Computed values

We ran PBEsol on VSc2PO8 [I-4m2] and found that its mean electron effective mass is 1.55 m_e.
When Ag2CaSiS4 [I222] is calculated with HISS, the mean electron effective mass is 0.28 m_e.
We ran TASK on Sn2Ge2STe3 [R3m] and found that its mean electron effective mass is 0.22 m_e.
When Rb3AuCl2 [I4/mmm] is calculated with PBEsol, the mean electron effective mass is 0.46 m_e.
We ran PBEsol on CdMg2PbTeSSe2 [P1] and found that its mean electron effective mass is 0.31 m_e.
When InAl4Sb5 [I-4] is calculated with r2SCAN (remark: doubtful), the mean electron effective mass is 0.17 m_e.
We ran LDA on Cd2Zn2SSe2Te [Amm2] (remark: doubtful: the gap is so narrow that the bands may be inverted) and found that its mean electron effective mass is 0.06 m_e.
We ran PBEsol on CuKS [Cmcm] and found that its mean electron effective mass is 0.14 m_e.
When CdIn2SiAsP3 [Cm] is calculated with PBEsol, the mean electron effective mass is 0.08 m_e.
We ran r2SCAN on PbSi7C8 [R3m] and found that its mean electron effective mass is 0.50 m_e.
We ran SCAN+rVV10 on CdPb3S2Se2 [R3m] (remark: doubtful) and found that its mean electron effective mass is 0.17 m_e.
When CsBrCl2 (cesium bromodichloride) [P63/mmc] is calculated with PBEsol+D4, the mean electron effective mass is 1.53 m_e.
When Nb3TaN4O4 [Cm] is calculated with r2SCAN (remark: doubtful), the mean electron effective mass is 1.51 m_e.
When K2O (dipotassium monoxide) [P42/mnm] is calculated with r2SCAN, the mean electron effective mass is 0.42 m_e.
We ran WC on Rb2AuH [R-3m] and found that its mean electron effective mass is 0.37 m_e.
We ran r2SCAN on Mg6ZnO7 [I4/mmm] and found that its mean electron effective mass is 0.45 m_e.
We ran rVV10 on Zr3HfS3Se5 [P3m1] (remark: doubtful: the gap is so narrow that the bands may be inverted) and found that its mean electron effective mass is 0.54 m_e.
When Zn3PbO4 [P-4m2] is calculated with revTPSS, the mean electron effective mass is 0.18 m_e.
When Al4BAs5 [R3m] is calculated with MGGAC, the mean electron effective mass is 0.16 m_e.
When Sn2HfGeO8 [Cmmm] is calculated with PBEsol, the mean electron effective mass is 0.27 m_e.
We ran vdW-DF3-opt1 on Zn3CdTe2Se2 [Amm2] and found that its mean electron effective mass is 0.07 m_e.
When Sb2Te5 [Fdd2] is calculated with optPBE-vdW (remark: doubtful: it relaxed to a cell whose proportions differ from the given one's by over 8%), the mean electron effective mass is 0.34 m_e.
We ran PBEsol on K2LiScI6 [I4/m] (remark: doubtful) and found that its mean electron effective mass is 1.72 m_e.
We ran rev-vdW-DF2 on PbSb2O6-type calcium metaantimonate (under biaxial strain of -3% in the (0001) plane) and found that its mean electron effective mass is 0.41 m_e.